Simulation summary

HSE06 ΔSCF on r2SCAN geometries run on amorphous InGaZnO₄ generated with a cooling rate of 3 K/ps, Zn atom (neighbours O at 1.91, 1.96 and 2.00 Å; H at 1.64 Å; nearest metal Zn at 2.56 Å; 1.64 Å from the defect) at interstitial H (charge -1; as H on metal; nearest metals Zn at 1.6 Å, Zn at 1.8 Å, Ga at 2.8 Å, Ga at 3.0 Å and In at 3.1 Å) (remark: not checked against measurements; a learned potential made the glass; usually not the lowest form at this charge; without the cell's charged background, about 0.2 eV higher per unit of positive charge) finished: core-electron binding energy shift ΔCEBE of Zn 2p from the Zn mean in the defect-free film = 0.09 eV
ωB97M-V//r2SCAN+rVV10 run on amorphous SiO₂ film surface with an areal OH density of 4.1/nm², reaction C4H12NSi* + H2 → C4H13NSi + H* at a full inhibitor layer of bis(dimethylamino)dimethylsilane (bound by SiMe2(NMe2)2 + H* → SiC4H12N* + C2H7N; 2.1 per nm²), cell footprint 1.45 nm² (remark: r2SCAN+rVV10 missed its lab check on layers' densities and losses; one patch of a glass that a learned potential made; the slab has a lower form) finished: transition-state energy relative to the adsorbed state = 2.74 eV, energy of the transition state with respect to the separated reactants = 2.64 eV, reaction energy with the products still adsorbed, referenced to the separated reactants = 1.06 eV, reaction energy including product desorption, relative to the separated reactants = 1.76 eV, desorption energy of the gaseous by-product = 0.69 eV